Calculated properties

1. NaRhO2 [R-3m], on the lattice of AgRhO2: PBEsol average nearest-neighbor distance ⟨d$_{NN}$⟩ 2.047 Å, average of the 2 shortest interatomic distances from the Na site 2.104 Å
2. silver aluminum telluride [Pm, no. 6], +3% uniaxial strain along [100], other dimensions held: PBEsol average nearest-neighbor distance ⟨d$_{NN}$⟩ 2.718 Å, shortest Te–X distance (X in the first shell) 2.731 Å, longest Te bond length in the first coordination shell 2.911 Å
3. Bi4PO4I [C2/m], +1.5% biaxial strain in the (001) plane, other dimensions held: PBEsol average nearest-neighbor distance ⟨d$_{NN}$⟩ 2.432 Å, shortest O–X distance (X in the first shell) 2.213 Å, longest O bond length in the first coordination shell 2.442 Å
4. Ni$_9$Al$_3$C [P4/mmm, no. 123], +2.4% biaxial strain in the (001) plane, other dimensions held: PBE average nearest-neighbor distance ⟨d$_{NN}$⟩ 2.263 Å, shortest Ni–X distance (X in the first shell) 1.857 Å, longest Ni bond length in the first coordination shell 2.685 Å